Crystal  System  Theory  Remark  Result
c-CeO2(111) (fluorite, Fm-3m, free-standing slab, 8 cation layers)  bare surfaces  r²SCAN+rVV10  not checked against measurements; the k-mesh can miss a band edge  mean IE of the two faces 6.62 eV; electron affinity averaged over both surfaces 4.50 eV; calculated energy gap (counting any surface states) 2.1 eV
freestanding (100)-oriented Hf0.5Zr0.5O2 thin film 6 cation layers thick, cut from the ferroelectric orthorhombic Pca2_1 phase  c-axis polarization, plane-by-plane Hf/Zr alternation, top and bottom each with 1 × (2 F in place of one O) per 26 Å² cell  r²SCAN+rVV10  not checked against measurements; the k-mesh can miss a band edge  IP of the P+ surface 8.09 eV; VBM depth below the vacuum level of the negative polar face 8.29 eV; electron affinity χ of the positively poled surface 3.57 eV; EA of the negatively polarized surface 3.76 eV; calculated energy gap (counting any surface states) 4.5 eV
free-standing brookite TiO2 nanosheet with (001) faces and 4 cation layers  orientation given in the axes of a 9.2 × 5.4 × 5.1 Å cell, both faces clean  one-shot HSE06 on r²SCAN+rVV10 orbitals and geometries  not checked against measurements; the k-mesh can miss a band edge  mean IE of the two faces 7.95 eV
t-HfO2 (001) slab in vacuum (P42/nmc, 6 cation layers)  orientation given in the axes of a 3.6 × 3.6 × 5.2 Å cell, both faces clean  HSE06 on r²SCAN+rVV10 geometries  not checked against measurements; the k-mesh can miss a band edge  mean IE of the two faces 8.41 eV; electron affinity averaged over both surfaces 3.04 eV; calculated energy gap (counting any surface states) 5.4 eV
freestanding (001)-oriented HfO2 thin film 6 cation layers thick, cut from the ferroelectric orthorhombic Pca2_1 phase  polar axis [001], 1×2 slab with 2 OH⁻ added to the positively poled face and 2 H⁺ to the negatively poled face, 2 Hf replaced by Nd and 1 O removed per 52 Å² cell, Nd in the outermost cation layer of the positively poled face  one-shot HSE06 on r²SCAN+rVV10 orbitals and geometries  not checked against measurements; sensitive to the arrangement of H; the k-mesh can miss a band edge; 4f levels left out  IP of the P+ surface 6.84 eV; VBM depth below the vacuum level of the negative polar face 6.17 eV; electron affinity χ of the positively poled surface 2.00 eV; EA of the negatively polarized surface 1.32 eV; calculated energy gap (counting any surface states) 4.8 eV
antipolar o-ZrO2 (010) film (Pbca, freestanding, 6 cation layers thick)  Miller indices referred to a 10.1 × 5.3 × 5.1 Å cell, under -3% biaxial strain, clean surfaces  r²SCAN+rVV10  not checked against measurements; the k-mesh can miss a band edge  mean IE of the two faces 7.86 eV; electron affinity averaged over both surfaces 3.71 eV; calculated energy gap (counting any surface states) 4.2 eV
a free-standing (01-12) film of 8 cation layers cut from α (corundum, R-3c) Al2O3  indexed on a 4.8 × 4.8 × 13.0 Å cell, bare  r²SCAN+rVV10  the same calculation in HSE06 missed its lab check; the k-mesh can miss a band edge  ionization energy from the bulk VBM averaged over both surfaces 7.29 eV
isolated slab of 3 cation layers cleaved from bulk rutile SnO2 (P42/mnm) along the (110) plane  bare surfaces  r²SCAN+rVV10  not checked against measurements; the k-mesh can miss a band edge  mean IE of the two faces 7.58 eV; electron affinity averaged over both surfaces 6.28 eV; calculated energy gap (counting any surface states) 1.3 eV
a free-standing (100) film of 6 cation layers cut from polar orthorhombic (Pca21) ZrO2  polar axis c, 1×2 cell, bare, doped with 2 Al for Zr and 1 O vacancy per 51 Å² cell, dopants in the middle layers  r²SCAN+rVV10  not checked against measurements; includes the doped film's leaving its phase; the k-mesh can miss a band edge  ionization potential (IP) at the face with the higher vacuum level 7.59 eV; E_vac − E_VBM at the surface with the lower E_vac 7.35 eV; electron affinity χ on the side with the higher vacuum level 3.74 eV; electron affinity Eea of the termination with the lower vacuum energy 3.50 eV; calculated energy gap (counting any surface states) 3.9 eV
freestanding MgO thin film with (100) surfaces and 8 cation layers derived from the Fm-3m rocksalt structure  pristine surfaces, 2D lattice optimized, areas of the initial as-cut cell  one-shot HSE06 on r²SCAN+rVV10 orbitals and geometries  not checked against measurements; the k-mesh can miss a band edge  mean IE of the two faces 6.26 eV; electron affinity averaged over both surfaces 1.11 eV; calculated energy gap (counting any surface states) 5.2 eV
a free-standing (0001) film of 7 cation layers cut from wurtzite (P63mc) AlN  2×2 cell, with 3 × (OH⁻ added on the positive face and H⁺ added on the negative face) per 33 Å² cell  r²SCAN+rVV10  not checked against measurements; sensitive to the arrangement of H; the k-mesh can miss a band edge  IP of the P+ surface 5.37 eV; VBM depth below the vacuum level of the negative polar face 3.49 eV; electron affinity χ of the positively poled surface 2.67 eV; EA of the negatively polarized surface 0.79 eV; calculated energy gap (counting any surface states) 2.7 eV